First-principles data

When ZrNbW (space group Imma) is calculated with r²SCAN, the elastic shear modulus is 58 GPa and the Young's modulus of elasticity is 158 GPa.

We ran r²SCAN on V3GaN (space group Cmcm) and found that its elastic shear modulus is 95 GPa and its Young's modulus of elasticity is 236 GPa.

When BiZr2O2 (space group P-3m1) is calculated with r2SCAN+rVV10, the elastic shear modulus is 63 GPa and the Young's modulus of elasticity is 164 GPa.

When BaBi2O6 (space group P-31m) is calculated with r2SCAN+rVV10, the elastic shear modulus is 33 GPa and the Young's modulus of elasticity is 86 GPa.